Computed values

OH-terminated α-cristobalite SiO2(101) with 4.9 single Si-OH groups per nm², band of the Si-O stretch of OH bonded to Si (mixed with the motion of the slab's own bonds; 2 modes per cell) at the reacting site before the step O-SiH2I* + H2O → O-SiH2(OH)* + HI (earlier: SiH2I2 binds at O-H and loses I as HI), 1.6 nm² cell
functional: r2SCAN+rVV10
remark: such values missed their lab check in r2SCAN+rVV10
minimum harmonic wavenumber among the band's modes: 940 cm⁻¹
ω_harm (highest mode of the band): 962 cm⁻¹
harmonic vibrational frequency for an electric field normal to the surface: 944 cm⁻¹
infrared absorption wavenumber (harmonic approx., in-plane field): 950 cm⁻¹